At the r2SCAN on r2SCAN+rVV10 geometries level, intact adsorbed EtNH2 on bare (100)-oriented silicon surface with asymmetric dimers in a primitive (2×2) pattern (adsorption density 0.85 nm⁻²) shows a vacuum level with the adsorbate relative to that of the adsorbate-free surface of -1.02 eV.
At the r2SCAN on r2SCAN+rVV10 geometries level, the adsorbed product of the step O-H* + ZnEt2 → O-ZnEt* + C2H6 on β-Si₃N₄(0001) termination carrying 6.0 OH + 6.0 NH per nm² (adsorption density 0.67 nm⁻²) (remark: the surface is metastable, as it has a lower form; the product may have lower forms) shows a vacuum level with the adsorbate relative to that of the adsorbate-free surface of -0.34 eV.